Computed values

Within RPBE//r2SCAN+rVV10, the reaction OH(surface) + 1/2 Cl2(g) → Cl(surface) + 1/2 O2(g) + 1/2 H2(g) on a-SiO2 with surface OH (rearranged structure) after OH → Cl exchange at 4.1 sites/nm² (1.45 nm² supercell) (remark: not checked against measurements; a rebuilt layer, which a real surface needn't reach; one patch of a glass that a learned potential made) is found to have an average ΔE of reaction over the coverage range from zero to the present coverage of 1.67 eV.

Within transition-state theory with Eckart tunneling on ωB97M-V//ωB97X-D3(BJ), the gas-phase reaction HN(CH3)2 + cyclo[OSiH2OSiH2OSiH2] → CH3N(CH3)SiH2OSiH2OSiH2OH (second reactant: a molecular model of a siloxane ring of three Si; surface modeled: silica) (remark: not checked against measurements) is found to have a log₁₀ of the second-order rate constant (cm³ molecule⁻¹ s⁻¹) in the infinite-pressure limit at 100 °C of -26.3, a log₁₀ of the second-order rate constant (cm³ molecule⁻¹ s⁻¹) in the infinite-pressure limit at 200 °C of -23.8, a log₁₀ of the second-order rate constant (cm³ molecule⁻¹ s⁻¹) in the infinite-pressure limit at 300 °C of -22.1 and a log₁₀ of the second-order rate constant (cm³ molecule⁻¹ s⁻¹) in the infinite-pressure limit at 400 °C of -20.9.

Within r²SCAN, heavily antimony-doped 3C-SiC (F-43m) with 1.56% carbon-site substitution (7.6×10²⁰ cm⁻³) (regularly spaced neutral dopants, constrained to the pristine r2SCAN cell, no SO coupling) (remark: not checked against measurements) is found to have an energy of the lowest split conduction-band-edge level in the doped crystal relative to the undoped edge of -0.285 eV, a spectral weight of the lowest level formed by splitting of the conduction band edge Ec of 32 %, a doping-induced shift of the second-lowest level of the split conduction band edge of 0.030 eV and a spectral weight carried by the second-lowest level arising from the conduction-band-edge splitting of 66 %.

Within r2SCAN+SOC + Boltzmann transport with a constant mean free path, rhombohedral MgZr2 in R-3m, rhombohedral (relaxed using the r2SCAN functional) (remark: the same calculation in r2SCAN missed its lab check; the mean Hall coefficient's sign depends on the scattering that is assumed; so anisotropic that a polycrystal's value can lie far from the mean) is found to have a low-field Hall coefficient R0 for H ∥ a at T = 295 K of -3.18 ×10⁻¹⁰ m³/C, an ordinary part of the weak-field Hall coefficient at 295 K for H//c (RH < 0 if electron-like) of -4.48 ×10⁻¹⁰ m³/C and an ordinary ⟨RH⟩ (295 K, B → 0, orientation average) of -3.61 ×10⁻¹⁰ m³/C.